Crystal & Space group & Theory & Mean distance d$_{avg}$ of the 6 nearest atoms from the Ga site [Å] \\
\hline
monoclinic Ga$_4$Se$_3$Te$_3$ & C2/m, #12 & rev-vdW-DF2 & 2.772 \\